Simulation summary

Within transition-state theory on HSE06-D3(BJ)//r²SCAN+rVV10, the reaction O-H* + Ru(EtCp)(dmpd) → O-Ru(EtCp)* + Hdmpd (Ru(EtCp)(dmpd) = (2,4-dimethylpentadienyl)(ethylcyclopentadienyl)ruthenium) on methylated a-SiO2 slab modeling SiOCH, bearing 2.8 Si-CH3 groups and 1.4 OH groups per nm² (1.45 nm² cell, gas at 10 Pa) (remark: r2SCAN+rVV10 missed its lab check on sticking probabilities; one patch of a glass that a learned potential made; the product can fall back, so it assumes a further step that takes 1 s; the saddle may be that of another motion; the slab may have a lower form) is found to have a base-10 logarithm of the per-site net rate in s⁻¹ at 150 °C, assuming no competing reactions of -8.2, a base-10 logarithm of the per-site net rate in s⁻¹ at 250 °C, assuming no competing reactions of -5.8, a base-10 logarithm of the per-site net rate in s⁻¹ at 350 °C, assuming no competing reactions of -4.5 and a base-10 logarithm of the per-site net rate in s⁻¹ at 450 °C, assuming no competing reactions of -3.9.
The reaction [C2F3O2]* + Ru(EtCp)2 → EtCp* + [C2F3O2]Ru(EtCp) (Ru(EtCp)2 = bis(ethylcyclopentadienyl)ruthenium) at a full inhibitor layer of CF3COOH (bound by CF3COOH + NH2* → C2O2F3* + NH3; 3.4 per nm²), less one molecule per cell, on amorphous Si3N4 with 4.3 NH2 and 4.3 NH per nm² (1.16 nm² cell, gas at 10 Pa) was studied in transition-state theory on r²SCAN+rVV10 (remark: not checked against measurements; from a constrained structure, not a true saddle; its edge-sharing tetrahedra may be unusually reactive; one patch of a glass that a learned potential made; the final products' energy is unknown; the slab has a lower form; with estimated vibrations), where its base-10 logarithm of the per-site net rate in s⁻¹ at 150 °C, assuming no competing reactions equals -50.7, its base-10 logarithm of the per-site net rate in s⁻¹ at 250 °C, assuming no competing reactions equals -41.3 and its base-10 logarithm of the per-site net rate in s⁻¹ at 350 °C, assuming no competing reactions equals -34.9.